BaSrGeO4 in P21/m, #11; r2SCAN; mean electron effective mass: 0.45 m_e
Ti2Cu2In in P4/mbm, #127; r2SCAN; quadrupole coupling size (Cu): 13.6 MHz; highest NQR line (Cu): 6.86 MHz; field gradient Vzz (In): 9.34 ×10²¹ V/m²; field gradient's asymmetry (In): 0.01; quadrupole coupling size (In): 174 MHz; highest NQR line (In): 29.1 MHz
TlFeW2O8 in P-3m1, #164; r²SCAN+U shifted to the HSE06 gap; refractive index at long wavelengths: 1.94; electronic permittivity: 3.76; refractive index at 589 nm: 2.00; birefringence at long wavelengths: 0.029; birefringence at 589 nm: 0.029; Abbe number: 22
La3IrSi3 in C2/m, #12; r2SCAN; density: 6.90 g/cm³